Simulation summary

Formula; Symmetry; Case; Theory; Remark; Result
baddeleyite-type hafnium dioxide; -; complex formed by a substitutional tungsten impurity at the hafnium site and a substitutional lanthanum impurity at the hafnium site, charge 0, spin 1/2, about C1 symmetry, nucleus: O with 1 W at 1.93 Å, 1 Hf at 2.09 Å and 1 La at 2.44 Å, 1.93 Å from the atom with the most spin; r²SCAN on HSE06 geometries; -; "¹⁷O quadrupole coupling constant -3.18 MHz; atomic spin population (Voronoi partitioning) 0.058 electrons"
alpha-aluminium oxide; R-3c, #167; substitutional rhodium impurity at the aluminum site, charge -2, spin 1, about C3 symmetry, nucleus: O with 4 Al at 1.80 to 2.08 Å, 4.25 Å from the atom with the most spin, mean of 3 alike; HSE06; the sign means little, as η is near 1; "¹⁷O quadrupole coupling constant -2.24 MHz; η_EFG 0.92"
monoclinic ZrO2; P21/c; Ti on Zr's site next to interstitial F, charge -2, spin 1/2, about C1 symmetry, nucleus: O with 3 Zr at 2.13 to 2.20 Å and 1 Ti at 2.30 Å, 2.3 Å from the atom with the most spin; r²SCAN on HSE06 geometries; -; "¹⁷O quadrupole coupling constant 0.55 MHz; atomic spin population (Voronoi partitioning) 0.012 electrons"